Computed values

Compound; Case; Functional; Remark; Substitutional impurity energy in the bulk of the silicon, referenced to the principal interfacial site [eV]; Substitutional impurity energy in the seventh atomic plane of silicon, referenced to the principal interface site [eV]; Energy change on moving the impurity from the main interface site to a substitutional site in the third atomic layer of Si [eV]; Substitutional impurity energy in the second atomic plane of silicon, referenced to the principal interface site [eV]; Substitutional impurity energy in the first atomic plane of silicon, referenced to the principal interfacial site [eV]; E(Si site, bulk MoSi₂) − E(main interface site) [eV]
MoSi₂(110)/Si(001) interface with Sb substituted for Si; 1.12×10¹⁴ per cm²; r2SCAN; "an idealized interface; this method failed its lab check"; 0.94; 0.73; 0.13; 0.12; 0.00; 2.17